DFT results

hybrid DFT (HSE06) run on amorphous HfO2 on amorphous InGa3Zn2O8, Zn atom (bonded to 4 O at 1.93 to 2.21 Å; 0.9 Å into the amorphous HfO2 from the interface) in a stack (remark: one small model of the interface) finished: net charge on Zn from ground-state IAO population analysis = 1.52 e
ωB97M-V//ωB97X-D3(BJ) run on gaseous Be(OH), name: hydroxoberyllium finished: beryllium 2s content of the orbital vacated by vertical electron removal = 82 %, fraction of the vertically ionized orbital outside the occupied free-atom shells = 13 %, rms radius of the orbital vacated by ionization without geometry relaxation = 1.5 Å
rev-vdW-DF2 run on palladium(II) fluoride [Pbca, orthorhombic] (remark: not checked against measurements; counts from a falsely ferromagnetic state of an element; open d shells are described poorly without a U) finished: heat of formation = -1.15 eV per atom [experimental value: PdF2 (phase not stated): formation enthalpy = -112 kcal/mol (298 K)]
PBE0-D3(BJ)//ωB97X-D3(BJ) run on gaseous Ta(NEt2)2, name: bis(diethylamido)tantalum (remark: not checked against measurements; a ground state's spin is unsure) finished: adiabatic IP (cation undergoes rearrangement) = 5.38 eV, adiabatic EA = 0.11 eV, anion vertical electron detachment energy (VEDE) = 0.25 eV
PBEsol on rescaled r2SCAN geometries run on nickel monoaluminide [Pm3̄m, cubic], self-supporting film (orientation (100), thickness 0.72 nm), conduction along [010] at 300 K, ordered array of 6.1 chlorine adatoms per nm² on the upper face of 5 atomic layers ending in aluminum on both sides (remark: not checked against measurements) finished: ballistic conductance per unit width for a Fermi level shift of -0.2 eV = 9.16 G₀/nm, ballistic conductance per unit width for a Fermi level shift of -0.1 eV = 8.04 G₀/nm, ballistic conductance per unit width for a Fermi level shift of +0.1 eV = 8.40 G₀/nm, ballistic conductance per unit width for a Fermi level shift of +0.2 eV = 8.84 G₀/nm
CCSD(T)//ωB97X-D3(BJ) run on gas-phase ion-pair dissociation e⁻ + GaCl(PH₃) → Ga(PH₃)⁺ + Cl⁻ + e⁻ (remark: not checked against measurements) finished: Eth (thermochemical, 0 K) = 6.49 eV
rev-vdW-DF2//r2SCAN+rVV10 run on Ru(0001) with its terrace covered by 1.0 F per nm², etch step *Ru + *F → RuF(g) (the Ru is an adatom, and takes F from the terrace), surface unit cell of 1.01 nm² (remark: not checked against measurements; its electronic state is in doubt; the open-shell product is less sure; the saddle may be that of another motion) finished: effective activation energy Ea,eff (largest uphill climb from any state to a later one, desorption included) = 5.33 eV
DFT (LDA) run on perovskite phase of BaZrO₃, (001) film coherently strained by 0% in plane, C2/m, pseudocubic frame with a ≤ b, monodomain at 0 K and fixed strain (remark: not checked against measurements; its symmetry isn't settled) finished: large-signal out-of-plane permittivity over ±1 MV/cm = 46.7, electric-field-induced polarisation normal to the film plane at 1 MV/cm = 4.05 μC/cm2, stored energy density at an out-of-plane field of 1 MV/cm = 2.05 J/cm³
PBE0-D3(BJ)/SMD//B3LYP-D4 run on the aqueous cleavage of the Ge-O bond of Ge(OH)2F-OSiH3 (a cluster model of SiGe's oxide) by HF2⁻, 3 further explicit waters, etchant at 1 mol/L, associative path (remark: this method missed its lab check; in ωB97M-V/SMD it lies below a neighboring minimum, so is no barrier from that side) finished: Gibbs free energy of TS3 (H transfer) relative to the separated reactants at 25 °C = 1.5 kJ/mol
r2SCAN-D4//ωB97X-D3(BJ) run on gas-phase dissociative electron attachment e⁻ + Mo(NtBu)2(NMe2)2 → Mo(NtBu)(NMe2)2⁻ + NtBu (remark: not checked against measurements) finished: Eth (thermochemical, 0 K) = 4.35 eV
LAK on r2SCAN geometries run on amorphous ternary oxide containing indium and zinc in a mole ratio of 1 to 1, O atom (bonded to 4 In; 3.93 Å from the defect) at an O vacancy (charge +2; the missing O was bonded to 2 In and 2 Zn; nearest metals Zn at 2.3 Å, In at 2.5 Å, In at 2.7 Å, Zn at 3.1 Å and Zn at 3.2 Å) (remark: such values missed their lab check; a learned potential made the glass) finished: electric quadrupole coupling constant C_Q of the O-17 nucleus = 1.36 MHz
LAK + Landauer transport run on Si impurity at the fcc Cu Σ9 (221)[11̄0] symmetric tilt GB, taking the place of copper atoms, 1.3 solute atoms per square nanometre (remark: the same calculation in r2SCAN missed its lab check on pure metals' clean boundaries; may not be converged) finished: change in specific resistance relative to the clean grain boundary = 0.021 fΩ m², RA product = 0.276 fΩ m², average reflection probability R = 23.9 %, conductance per area from the Landauer formula = 0.8662 ×10¹⁵ S/m²